DFT results

At the HSE06 with r²SCAN's spin-orbit shift level, monolayer WTeS stacked on monolayer WSTe (remark: unreliable, as it has next to no gap) shows a calculated bandgap of WSTe of 1.65 eV and a calculated bandgap of WTeS of 1.65 eV.

At the HSE06 with r²SCAN's spin-orbit shift level, monolayer Mo0.25W0.75Te2 stacked on monolayer PtSeTe shows a calculated bandgap of PtSeTe of 1.13 eV and a calculated bandgap of Mo0.25W0.75Te2 of 1.22 eV.

At the HSE06 with r²SCAN's spin-orbit shift level, monolayer AlOCl stacked on monolayer PtO2 shows a calculated bandgap of PtO2 of 3.43 eV and a calculated bandgap of AlOCl of 7.51 eV.

At the HSE06 with r²SCAN's spin-orbit shift level, monolayer Sb2Te3 stacked on monolayer GaS shows a calculated bandgap of GaS of 3.30 eV and a calculated bandgap of Sb2Te3 of 0.718 eV.

At the HSE06 with r²SCAN's spin-orbit shift level, monolayer ZrSeS stacked on monolayer MoTeSe shows a calculated bandgap of MoTeSe of 1.59 eV and a calculated bandgap of ZrSeS of 1.38 eV.

According to HSE06 with r²SCAN's spin-orbit shift, MoTe2 on ZrS3 has a calculated bandgap of ZrS3 of 2.01 eV and a calculated bandgap of MoTe2 of 1.37 eV.

According to HSE06 with r²SCAN's spin-orbit shift, Bi2Te2Se on PtSeTe (remark: unreliable, as it has next to no gap) has a calculated bandgap of PtSeTe of 1.13 eV.

At the HSE06 with r²SCAN's spin-orbit shift level, monolayer PtS2 stacked on monolayer TiNBr shows a calculated bandgap of TiNBr of 1.60 eV and a calculated bandgap of PtS2 of 2.62 eV.

According to HSE06 with r²SCAN's spin-orbit shift, Bi2Te2S on HfS2 has a calculated bandgap of HfS2 of 2.01 eV.

According to HSE06 with r²SCAN's spin-orbit shift, monolayer Mo0.75W0.25S2 stacked on monolayer WSe2 has a calculated bandgap of WSe2 of 1.72 eV and a calculated bandgap of Mo0.75W0.25S2 of 2.06 eV.

According to HSE06 with r²SCAN's spin-orbit shift, MoTeSe on PtSeS has a calculated bandgap of PtSeS of 2.11 eV and a calculated bandgap of MoTeSe of 1.59 eV.

At the HSE06 with r²SCAN's spin-orbit shift level, monolayer YOBr stacked on monolayer WS2 shows a calculated bandgap of WS2 of 2.04 eV and a calculated bandgap of YOBr of 5.89 eV.

At the HSE06 with r²SCAN's spin-orbit shift level, monolayer HfS2 stacked on monolayer SnSb2Te4 (remark: unreliable, as it has next to no gap) shows a calculated bandgap of SnSb2Te4 of 0.585 eV and a calculated bandgap of HfS2 of 2.01 eV.

According to HSE06 with r²SCAN's spin-orbit shift, monolayer MoS2 stacked on monolayer BiTeI has a calculated bandgap of BiTeI of 1.17 eV and a calculated bandgap of MoS2 of 2.07 eV.

According to HSE06 with r²SCAN's spin-orbit shift, monolayer Cu2WS4 stacked on monolayer HfSSe has a calculated bandgap of HfSSe of 1.41 eV and a calculated bandgap of Cu2WS4 of 2.48 eV.

At the HSE06 with r²SCAN's spin-orbit shift level, monolayer BiOI stacked on monolayer SnSe2 shows a calculated bandgap of SnSe2 of 1.45 eV and a calculated bandgap of BiOI of 2.01 eV.

According to HSE06 with r²SCAN's spin-orbit shift, monolayer WSeS stacked on monolayer ZrSSe has a calculated bandgap of ZrSSe of 1.38 eV and a calculated bandgap of WSeS of 1.90 eV.

According to HSE06 with r²SCAN's spin-orbit shift, monolayer Cu2WS4 stacked on monolayer BiOBr has a calculated bandgap of BiOBr of 3.08 eV and a calculated bandgap of Cu2WS4 of 2.48 eV.

At the HSE06 with r²SCAN's spin-orbit shift level, monolayer PdS2 stacked on monolayer MoSeS shows a calculated bandgap of MoSeS of 1.94 eV and a calculated bandgap of PdS2 of 2.21 eV.

According to HSE06 with r²SCAN's spin-orbit shift, monolayer HfS2 stacked on monolayer Mo0.25W0.75S2 has a calculated bandgap of Mo0.25W0.75S2 of 2.05 eV and a calculated bandgap of HfS2 of 2.01 eV.

According to HSE06 with r²SCAN's spin-orbit shift, monolayer CaI2 stacked on monolayer PtSeS has a calculated bandgap of PtSeS of 2.11 eV and a calculated bandgap of CaI2 of 4.65 eV.

According to HSE06 with r²SCAN's spin-orbit shift, HfNBr on ZrNCl has a calculated bandgap of ZrNCl of 2.88 eV and a calculated bandgap of HfNBr of 2.97 eV.

According to HSE06 with r²SCAN's spin-orbit shift, MgAl2S4 on PtSe2 has a calculated bandgap of PtSe2 of 1.74 eV and a calculated bandgap of MgAl2S4 of 3.02 eV.

At the HSE06 with r²SCAN's spin-orbit shift level, monolayer HfSe2 stacked on monolayer MgAl2Se4 shows a calculated bandgap of MgAl2Se4 of 2.10 eV and a calculated bandgap of HfSe2 of 1.13 eV.

According to HSE06 with r²SCAN's spin-orbit shift, SbI3 on HfS2 has a calculated bandgap of HfS2 of 2.01 eV and a calculated bandgap of SbI3 of 2.42 eV.

At the HSE06 with r²SCAN's spin-orbit shift level, monolayer BiITe stacked on monolayer SnS2 shows a calculated bandgap of SnS2 of 2.46 eV and a calculated bandgap of BiITe of 1.17 eV.

According to HSE06 with r²SCAN's spin-orbit shift, monolayer MoTe2 stacked on monolayer WSSe has a calculated bandgap of WSSe of 1.90 eV and a calculated bandgap of MoTe2 of 1.37 eV.

At the HSE06 with r²SCAN's spin-orbit shift level, monolayer HfSe2 stacked on monolayer PtTeSe shows a calculated bandgap of PtTeSe of 1.13 eV and a calculated bandgap of HfSe2 of 1.13 eV.

At the HSE06 with r²SCAN's spin-orbit shift level, monolayer PtTeSe stacked on monolayer HfSeS shows a calculated bandgap of HfSeS of 1.41 eV and a calculated bandgap of PtTeSe of 1.13 eV.

At the HSE06 with r²SCAN's spin-orbit shift level, monolayer ZrNI stacked on monolayer WSe2 shows a calculated bandgap of WSe2 of 1.72 eV and a calculated bandgap of ZrNI of 1.17 eV.

At the HSE06 with r²SCAN's spin-orbit shift level, monolayer Bi2Te2S stacked on monolayer SiH shows a calculated bandgap of SiH of 2.91 eV.

At the HSE06 with r²SCAN's spin-orbit shift level, monolayer BiOI stacked on monolayer SnS shows a calculated bandgap of SnS of 2.13 eV and a calculated bandgap of BiOI of 2.01 eV.